DFT results

Q: What does WC give for Ru₂PtNi (P4mm) (remark: doubtful: it includes the strain energy of another functional's geometry)?
A: The formation energy is 0.03 eV per atom.

Task: estimate the GGA-PBEsol result for La₂Pd₂Pt₂Ga₃Al₃ (P-3m1).
Answer: formation energy -0.88 eV per atom

Task: estimate the GGA-PBE result for Zn₆SeTe₅ (C2) (remark: doubtful: it includes the strain energy of another functional's geometry).
Answer: formation energy -0.48 eV per atom

Task: estimate the BLYP result for FeNiB₂ (Pmn2₁) (remark: doubtful: it includes the strain energy of another functional's geometry).
Answer: formation energy -0.12 eV per atom

Task: estimate the r²SCAN result for Au₂InSn (Pmn2₁) (remark: doubtful: it includes the strain energy of another functional's geometry).
Answer: formation energy -0.17 eV per atom

Task: estimate the LDA result for Sn3Ge7 (Cm).
Answer: formation energy 0.05 eV per atom

Task: estimate the SevenNet-0 (machine-learned potential) result for MnFeCo₂ (P4mm).
Answer: formation energy -0.01 eV per atom

Task: estimate the GGA-PBE result for TiNbN₂ (I4₁/amd).
Answer: formation energy -1.38 eV per atom

Q: What does LDA give for a sheet of ScGe2SbS5 (P3m1) (1 layer) (remark: doubtful: it includes the strain energy of another functional's geometry)?
A: The formation energy is -0.78 eV per atom.

Task: estimate the r2SCAN+D4 result for Ag₄Bi₄Se₇S (R3m).
Answer: formation energy -0.33 eV per atom

Q: What does PET-OMAD-S (machine-learned potential) give for a nanosheet of ScSb₃Te₆?
A: The formation energy is -0.37 eV per atom.

Task: estimate the GGA-PBEsol result for Zr₃SnC₄ (P-43m).
Answer: formation energy 0.10 eV per atom

Task: estimate the PET-OMat-S (machine-learned potential) result for Sc₃AlGa₄S₁₂ (R3).
Answer: formation energy -1.04 eV per atom

Task: estimate the LDA result for SnGeBi4Te8 (C2/m) (remark: doubtful: it includes the strain energy of another functional's geometry).
Answer: formation energy -0.19 eV per atom

Q: What does PBE+D3(BJ) give for Zn₆Ga₂AlBN₈ (P1)?
A: The formation energy is -0.29 eV per atom.

Q: What does r²SCAN give for PtNiAl₂ (P2₁) (remark: doubtful: it includes the strain energy of another functional's geometry)?
A: The formation energy is -0.88 eV per atom.